ScTi2N3 [P-3m1]
functional: GGA-PBEsol
volume: 9.8 Å³/atom

BaBO3 [P1], at 1.5 gigapascals
functional: HSE
volume: 15.4 Å³/atom

BSi2As [I-42d], at 4.5 gigapascals
functional: r2SCAN+D4
volume: 15.5 Å³/atom

TaCaN2 [R-3m]
functional: PET-MAD-S 1.6 (machine-learned potential)
volume: 12.1 Å³/atom

KTlPbI4 [Cm]
functional: N12
volume: 44.7 Å³/atom

Be2MgHgSe4 [I-4]
functional: PET-OMat-S (machine-learned potential)
volume: 22.3 Å³/atom

KRb3N4F2 [Cm]
functional: HSE
volume: 21.4 Å³/atom

Na2LiRhH6 [P-3m1], +0.8% biaxial strain in the (0001) plane
functional: GGA-PBEsol
volume: 11.7 Å³/atom